compound, symmetry, method, result
CaCoGe3, I4mm, DFT (r2SCAN), (ρλ)_max (worst transport axis) 22.7 ×10⁻¹⁶ Ω m²
C12H25Cl3CuN4, R3, r2SCAN+rVV10, VB effective density of states at 300 K 5e+20 cm^-3; energy separation to the next valence band of the same spin 0.45 eV; energy offset to the valence-band maximum of the other spin channel 0.15 eV
Ca4AsP2, I-42d, DFT (r2SCAN), interband part of Im ε(ω) at a photon energy of 0.5 eV 43; interband part of Im ε(ω) at a photon energy of 0.75 eV 9.3; interband part of Im ε(ω) at a photon energy of 1 eV 5.8; interband part of Im ε(ω) at a photon energy of 1.25 eV 4.5; interband part of Im ε(ω) at a photon energy of 1.5 eV 1.4; interband part of Im ε(ω) at a photon energy of 2 eV 0.26
Mn2(CO3)3 (manganic carbonate), P1, r2SCAN+U shifted to the HSE06 gap, calculated E_onset − Eg 0.09 eV; direct optical absorption onset E_onset at 10 μm⁻¹ 2.52 eV; α_direct at λ = 589 nm 0.00 per μm; ideal solar conversion efficiency of a 0.5 micron thick PV cell without phonon-assisted absorption 13.3 %
LaCu2SbAs, P4/nmm, DFT (r2SCAN), number of electrons in occupied 5d states per La atom 2.1; occupied La 5d band centre relative to EF -3.47 eV; number of electrons in occupied 4f states per La atom 0.2; occupied La 4f band centre relative to EF -1.83 eV; number of electrons in occupied 3d states per Cu atom 9.7; occupied Cu 3d band centre relative to EF -3.61 eV
MnFePt2, P4/mmm, DFT (r2SCAN), magnitude of the Mn spin magnetic moment with spin-orbit coupling 3.97 μB; magnitude of the Fe spin magnetic moment with spin-orbit coupling 3.33 μB; magnitude of the Pt spin magnetic moment with spin-orbit coupling 0.23 μB; net spin magnetic moment including spin–orbit interaction 3.67 μB per formula unit
CsCr3Se3, P63/m, DFT (r2SCAN), mean atomic spin moment of chromium including its induced spin density 3.5 μB
hexagonal phosphorus(V) oxide, -, r2SCAN + SOC, spin splitting ΔEVB 4 meV; magnitude of the conduction-band spin splitting 0.00 meV
RbNa3Au2Sb2, Pm, r2SCAN+rVV10 shifted to the HSE06 gap, index of refraction along b at a wavelength of 589 nm 2.83; 589 nm refractive index along an indicatrix axis inclined at 34° to a 3.17; index of refraction at 589 nm for light polarized 48° from the c-axis 5.41
CuFeF6, R-3, hybrid DFT (HSE06), calculated energy gap 3.06 eV
Y5Au2Te2, Cmce, r2SCAN+rVV10, net spin magnetic moment including spin–orbit interaction 0.34 μB per formula unit
CoNiPd, I4mm, DFT (r2SCAN), plasma frequency 6.49 eV; rms Fermi velocity ⟨v_F²⟩^(1/2) 5.20 ×10⁵ m/s; product of electrical resistivity ρ and carrier mean free path λ 7.48 ×10⁻¹⁶ Ω m²; minimum plasma frequency 5.73 eV; largest intraband plasma frequency 6.84 eV; electrical resistivity times electron mean free path (ρ·λ) for transport along the best axis 6.11 ×10⁻¹⁶ Ω m²